crystal; space group; case; functional; remark; energy of substitution [eV]
TaNbWSi6; P2; Ge_Si (next to 1 Nb, 9 Si, 1 Ta and 3 W), 1 in every 24 substituted; MACE-MPA-0 (machine-learned potential); -; 0.58
ordered Sn0.25Si0.75C; P3m1; B_C (site 1 of 4), biaxially strained by -1.5% in the ordered crystal's own (0001) plane, 1 out of 16; GGA-PBEsol; -; 1.62
Ga4PAs2Sb; P3m1; Se_P, 1 in every 4 substituted; GGA-PBE; doubtful: it includes the strain energy of another functional's geometry; 0.10
ordered Hg0.5Zn0.5S; P63mc; Br_S (next to 1 Hg and 3 Zn), 1 in every 16 substituted; LDA; doubtful: it includes the strain energy of another functional's geometry; 0.73
ordered Ga0.2Al0.8P; I-4; Ge_P (next to 4 Al), 1 in every 15 substituted; GGA-PBEsol; -; 2.42
SnMgTiTe4; -; Bi_Sn in a sheet, 1 in every 4 substituted; MACE-MPA-0 (machine-learned potential); -; 0.40
vacancy-ordered double perovskite cesium hexachlorotellurate; -; In_Te, 1 in every 4 substituted; GGA-PBEsol; -; -0.82
WMoSeTe3; P3m1; I substituting for Te (site 2 of 3), 1 in 12; LDA; doubtful: it includes the strain energy of another functional's geometry; 0.54
FePtNi6; Fm-3m; Ag_Pt, 1 in every 4 substituted; MACE-MPA-0 (machine-learned potential); -; 1.54
kesterite-type copper zinc tin sulfide; -; In_Sn, 1 in every 4 substituted; GGA-PBE; -; -0.29
sudburyite (palladium antimonide); P63/mmc; Zn_Pd, 1 in every 16 substituted; optB86b-vdW; doubtful: it includes the strain energy of another functional's geometry; 0.80
V6GaSi; Pm-3; Cu substituting for Ga, 1 in 4; PET-OMAD-S (machine-learned potential); -; 1.08
ordered Mg2Sn0.5Ge0.5; P4/mmm; Sb_Ge, 1 in every 4 substituted; GGA-PBE; doubtful: it includes the strain energy of another functional's geometry; -0.15
CoRu; P4/mmm; Cu_Ru, 1 in every 16 substituted; MACE-MPA-0 (machine-learned potential); -; 0.06
InAlPAs; R3m; Hg_In, 1 in every 7 substituted; GGA-PBEsol; -; 1.41
In2GaAlO6; P-6m2; Ge substituting for Al, 1 in 4; GGA-PBEsol; -; 4.46
TiNbRu4Al2; R-3m; Ge_Al, 1 in every 8 substituted; GGA-PBE; doubtful: it includes the strain energy of another functional's geometry; 0.41
TaMoS4; P-6m2; vanadium substitutional on molybdenum, 1 in every 4 substituted; GGA-PBEsol; doubtful: it includes the strain energy of another functional's geometry; 0.15
titanium monosilicide; Cmmm; Sc_Ti, 1 in every 16 substituted; GGA-PBE; -; 0.27
Ge2Si3; C2/m; In substituting for Ge (next to 3 Ge and 1 Si), 1 in 12; GGA-PBE; -; 0.91
calcium fluoride; Fm-3m; S_F, 1 in every 16 substituted; optB88-vdW; doubtful: it includes the strain energy of another functional's geometry; 7.30
Na3OCl; Pm-3m; Te_Cl, 1 in every 8 substituted; PET-OMat-S (machine-learned potential); -; 2.33
Au2AgSn; P-6m2; Al_Sn, 1 in every 8 substituted; LDA; -; -0.33
MgSnAs2; R3m; Te substituting for As (next to 3 Mg and 1 Sn), 1 in 14; PW91; doubtful: it includes the strain energy of another functional's geometry; -0.46
cobalt aluminum oxide spinel; -; Zn_Co, 1 in every 4 substituted; vdW-DF; doubtful: it includes the strain energy of another functional's geometry; -1.75
HfPtS2Se2; Pm; P substituting for Se (next to 2 Hf and 1 Pt), 1 in 8; PET-OMat-S+D3(BJ) (machine-learned potential); -; 1.57
CoNi3Si8; Pm-3m; Bi_Si, 1 in every 16 substituted; rSCAN; doubtful: it includes the strain energy of another functional's geometry; 3.55
In3Ga2AlN6; Cm; Hg_Ga (site 1 of 2), 1 in every 6 substituted; MACE-MPA-0 (machine-learned potential); -; 3.87
ZnSnP2; P-4m2; Si substituting for P, 1 in 16; GGA-PBE; doubtful; 1.43
ordered HfTe1.5S1.5; -; I_Te (site 3 of 3) in a sheet, at an equibiaxial in-plane strain of +1%, 1 of every 12 replaced; GGA-PBEsol; doubtful; -0.23
Ba2NaOsO6; Fm-3m; Zr_Ba, 1 in every 8 substituted; PET-OMat-S (machine-learned potential); -; -1.08
HfIr3; Pm-3m; Ti substituting for Hf, 1 in 8; PET-OMat-S (machine-learned potential); -; 0.43